Simulation summary

BaSi (barium monosilicide) (space group No. 63), conduction electrons by HSE06 + spin-orbit coupling → thermoelectric power at 900 K and a carrier density of 1e+18 cm⁻³ -4 uV/K, thermoelectric power at 900 K and a carrier density of 1e+19 cm⁻³ -4 uV/K, thermoelectric power at 900 K and a carrier density of 1e+20 cm⁻³ -8 uV/K, thermoelectric power at 900 K and a carrier density of 1e+21 cm⁻³ -39 uV/K